r2SCAN gives Zr at the coincidence interface of Rh(111) with Ti-terminated TiN(111) (one solute atom per 1.00 nm², matched at 16:13 surface cells, rotated by 13.9°, TiN strained by -0.4% and -0.4%) (remark: not checked against measurements; an idealized interface, with no sites tried inside the TiN; the conductor would break within itself first) a free-surface segregation energy from a substitutional site in bulk Rh (negative if bound) (solute on the TiN fracture surface) of 2.96 eV.